Computed values

According to rev-vdW-DF2, In₂Se₃S₂ (space group Cm) has an electron effective mass of 0.19 m_e.
According to PBEsol, Tc₂Ca₂SrBa₃O₁₂ (space group P-4) has a formation energy of -2.5 eV/atom.
At the PBEsol level, Y₄CN (space group Imma) shows a density of states within about 0.4 eV of the Fermi level of 0.881 states/eV per atom, a shear modulus (Hill average) of 43.29 GPa, a Young's modulus (Hill average) of 109.6 GPa, a Poisson's ratio (Hill average) of 0.266, a longitudinal speed of sound in a polycrystal of 5.205 km/s and a transverse speed of sound in a polycrystal of 2.939 km/s.
At the r2SCAN level, the (110) facet of AlPd₂Y₃ (space group P4/mmm) (t_film = 7.3 Å) shows a work function of 3.4 eV.
At the r2SCAN level, the Hᵢ× defect in Fe₂YLaCGe₂ (space group Cm) (supercell size: 28 atoms) shows a density of states within about 0.4 eV of the Fermi level of 0.518 states/eV per atom.
According to PBEsol, the (010) facet of Zn₈Pt₂Mn (space group Immm) (t_film = 7.0 Å) (remark: not the ground state) has a work function of 4.4 eV.
At the r2SCAN level, the (101) facet of VTi₄Ge₃ (space group I4/mcm) (t_film = 6.6 Å) shows a surface energy of 2.0 J/m2.
According to r2SCAN, the (10-10) facet of PdNbSi (space group P-62m) (t_film = 3.7 Å) has a mean distance to the nearest neighbour of 2.523 Å, a distance between the film's outermost nuclei of 2.737 Å and a shortest distance between two atoms of 2.442 Å.
At the HSE06 level, N substituting for O (3-fold site) in LaAlGeO5 (space group C2/c) (1 in 20) (remark: doubtful: it includes the strain energy of another functional's geometry) shows a substitution energy of 5.5 eV.
At the PBEsol level, CuNiTe₄ (space group P2/m) shows a volume of 22 Å³/atom.
According to rev-vdW-DF2, the Ti_{Hf} defect (site 1 of 2) in Hf₄C₂SbAs (space group P-6m2) (1/16 substitution) has a density of states within about 0.4 eV of the Fermi level of 0.437 states/eV per atom.
At the r2SCAN level, the Sr_{Hf} defect in HfCo₂Si₂ (space group I4/mmm) (1/5 substitution) shows a density of states within about 0.4 eV of the Fermi level of 0.484 states/eV per atom.
At the MS0 level, the V_{Fe}× defect in FeK₂GeTe₄ (space group I-42m) (supercell size: 32 atoms) shows a net spin moment of the cell of 14 μB and a largest spin moment on one atom of 3.622 μB.
At the HSE06 level, the (010) facet of Ga₃PAs₂ (space group Cc) (t_film = 11.8 Å) shows a surface energy of 0.8 J/m2.
At the PBEsol+DMFT level, ZrCoGe (space group P4/nmm) shows a largest lasting moment of a d shell in the paramagnet of 0.239 μB, a largest instantaneous moment of a d shell of 1.425 μB and a mass enhancement of the quasiparticles of 1.272.
According to r2SCAN, Co₃Ru₅ (space group P3m1) (remark: doubtful) has a volume of 13 Å³/atom.
At the PBEsol level, the (311) facet of fcc metallic silver (t_film = 7.3 Å) shows a work function of 4.3 eV. In the lab, Ag (Fm-3m) shows a work function of 4.6 eV.
According to WC, the (110) facet of Sn₄AgMg₅ (space group P4/mmm) (t_film = 4.7 Å) (remark: doubtful: it includes the strain energy of another functional's geometry) has a surface energy of 0.7 J/m2.
According to r²SCAN+D4, the (001) facet of lanthanum orthoantimonate (space group C2/c) (t_film = 8.2 Å) has a surface energy of 1.3 J/m2.
At the PBEsol level, the N_{O} defect (site 3 of 8) in NbTaY₂O₈ (space group P1) (1/24 substitution) (remark: doubtful: it relaxed to a cell whose proportions differ from the given one's by over 8%) shows a calculated widest gap near the Fermi level of 2.397 eV and a calculated gap between filled and empty levels of 0.437 eV.
At the HLE17 level, Co3RhAs4S4 (space group R3) shows a hole mass (harmonic mean over directions) of 0.455 m_e and a median energy of the optical transitions of 2.574 eV.
According to LAK, In substituting for Mg in MgO2 (space group Pa-3) (25% In) has a net spin moment of the cell of 1 μB and a largest spin moment on one atom of 0.450 μB.
According to PBEsol, the (100) facet of Ga₂CuLaMg (space group I-4m2) (t_film = 8.5 Å) has a density of states within about 0.2 eV of the Fermi level of 0.502 states/eV per atom.
According to HSEsol, the (11-20) facet of CdPb₂STe₂ (space group P-3m1) (t_film = 4.3 Å) has an electron affinity of 3.7 eV.
At the HLE16 level, the (10-10) surface of Sr2CaO3 (space group P-3m1) (12.3 Å film) shows an electron affinity of 2.0 eV.
According to PBEsol, the Cd_{Ga} defect (site 3 of 4) in ordered GaP₀.₁₂₅As₀.₈₇₅ (space group P2) (1/16 substitution) (remark: doubtful) has a substitution energy of 1.1 eV.
According to r²SCAN+SOC, the Hᵢ× defect in PtPdSb₂ (space group P-3m1) (36-atom cell, chemical potentials of the pure elements) (remark: doubtful: it includes the strain energy of another functional's geometry) has a formation energy of 1.1 eV.
According to r²SCAN+SOC, Rh15Ir2Pt19 (space group Cm) (close pair) (remark: doubtful: it includes the strain energy of another functional's geometry) has an interaction energy of the pair (negative for attraction) of -0.095 eV.
At the LDA level, the Nb_{Cr}× defect in a sheet of Cr₂NbSe₆ (supercell size: 27 atoms) shows a work function of 5.5 eV.
According to optPBE-vdW, the (001) surface of SrAg2Te2 (space group C2/c) (10.1 Å film) has an electron affinity of 3.4 eV.
According to HSE06, Cu₅Sc (space group F-43m) has a calculated band gap of 0.0 eV.
At the r²SCAN+rVV10 level, a 2D slab of PbGeI₄ (space group C2/m) (number of layers: 1) shows a cleavage energy of 0.2 J/m2.